First-principles data

* cubic yttrium(III) oxide (Ia-3, No. 206), complex of oxygen-site nitrogen and an yttrium vacancy, charge 0, spin 1, on the Y site with 6 O at a mean 2.28 Å, about C1 symmetry, nucleus: Y with 5 O at 2.18 to 2.31 Å and 1 N at 2.75 Å, 2.75 Å from the atom with the most spin: r²SCAN on HSE06 geometries (remark: the isotropic part lacks core polarization) A_iso(⁸⁹Y) -5.24 MHz, ⁸⁹Y uniaxial hyperfine constant (A∥ − a_iso)/2 -1.14 MHz